Calculated properties

| Crystal | Symmetry | System | Method | Density of states within about 0.2 eV of the Fermi level [states/eV per atom] |
|---|---|---|---|---|
| Al$_{2}$Ti$_{3}$Zr$_{3}$Si | #189 | same cell size and shape as Zr$_{3}$Ti$_{3}$Sn$_{2}$Si | r²SCAN | 1.049 |
| Co$_{2}$WTa$_{3}$ | #42 | biaxially strained by +1.5% in the (001) plane | LDA | 0.868 |